pristine Ag(111), ordered monolayer of the carboxylic acid C13H23F3O2 (R-COOH → RCOO* + ½ H2, R = 12,12,12-trifluorododecyl), grafting density 3.47 molecules/nm², 1 per simulation cell; r2SCAN+rVV10 on rev-vdW-DF2 geometries (remark: not checked against measurements); monolayer formation energy per molecule from the uncoated substrate and the vapor (negative values favorable): -1.43 eV; bare-substrate work function: 4.56 eV
pristine RuO2(110), ordered monolayer of the thiol C4H10S (R-SH → RS* + H*, R = butyl, H* on a surface anion), grafting density 5.1 molecules/nm², 2 per simulation cell; rev-vdW-DF2 (remark: not checked against measurements; r2SCAN+rVV10's magnetism here may be an artefact; without spin, though the layer may be magnetic); monolayer formation energy per molecule from the uncoated substrate and the vapor (negative values favorable): -2.11 eV; reaction energy per unit area relative to the uncoated surface and gas-phase molecules (negative = favorable): -10.7 eV/nm²
pristine Ta(110), ordered monolayer of the amine C6H7N (R-NH2 → RNH2*, R = phenyl), grafting density 4.35 molecules/nm², 2 per simulation cell; r2SCAN+rVV10 on rev-vdW-DF2 geometries (remark: not checked against measurements; not every molecule is bonded to the surface; a ring has leant over, and binds through its carbons); monolayer formation energy per molecule from the uncoated substrate and the vapor (negative values favorable): -1.94 eV
clean wurtzite ZnO(10-10), ordered monolayer of the phosphonic acid C6H6F9O3P (R-PO(OH)2 → RPO3H* + H*, R = 1H,1H,2H,2H-perfluorohexyl, H* on a surface anion), grafting density 2.39 molecules/nm², 2 per simulation cell; BEEF-vdW on rev-vdW-DF2 geometries (remark: not checked against measurements); monolayer formation energy per molecule from the uncoated substrate and the vapor (negative values favorable): -3.43 eV
bare Al(111), ordered monolayer of the thiol C11H24S (R-SH → RS* + ½ H2, R = undecyl), 4.84 molecules per nm², 1 per cell; rev-vdW-DF2 (remark: not checked against measurements; a thicker slab binds a little more weakly); monolayer formation energy per molecule from the uncoated substrate and the vapor (negative values favorable): -1.99 eV; reaction energy per unit area relative to the uncoated surface and gas-phase molecules (negative = favorable): -9.7 eV/nm²
pristine (110) surface of rutile SnO2, ordered monolayer of the phosphonic acid C2H7O3P (R-PO(OH)2 → RPO3H* + H*, R = ethyl, H* on a surface anion), grafting density 3.11 molecules/nm², 2 per simulation cell; optB88-vdW on rev-vdW-DF2 geometries (remark: not checked against measurements; sensitive to the slab's thickness; a proton has passed between the heads, so the equation gives their average form); monolayer formation energy per molecule from the uncoated substrate and the vapor (negative values favorable): -3.56 eV
bare tetragonal SrTiO3(001), SrO-ended, ordered monolayer of the amine C18H39N (R-NH2 → RNH2*, R = octadecyl), grafting density 4.95 molecules/nm², 3 per simulation cell; rev-vdW-DF2 (remark: not checked against measurements); monolayer formation energy per molecule from the uncoated substrate and the vapor (negative values favorable): -2.20 eV; reaction energy per unit area relative to the uncoated surface and gas-phase molecules (negative = favorable): -10.9 eV/nm²
bare monoclinic HfO2(001), ordered monolayer of the phosphonic acid C11H23O3P (R-PO(OH)2 → RPO3H* + H*, R = undec-10-enyl, H* on a surface anion), 2.53 molecules per nm², 2 per cell; optB88-vdW on rev-vdW-DF2 geometries (remark: not checked against measurements; the surface may rebuild to a lower form; protons moved, so the layer isn't quite the equation's product; includes a rearrangement of the surface); monolayer formation energy per molecule from the uncoated substrate and the vapor (negative values favorable): -4.86 eV